Simulation summary

Within r2SCAN with HSE06 band edges, iridium on the aluminum site (IrAl) in ordered Ga0.125Al0.875N (Cm, monoclinic) (ordered alloy, Wyckoff position 4b, coordinated by 4 N at an average distance of 1.89 Å) (remark: spin-orbit coupling matters here, and is left out; less sure for a partly filled d or f shell; a charge may not be stable; an unsure finite-size correction; the host's gap may be too narrow) is found to have a (-2/-3) defect level above the top of the valence band of 4.97 eV and a (-2/-3) defect level below the bottom of the conduction band of 0.26 eV.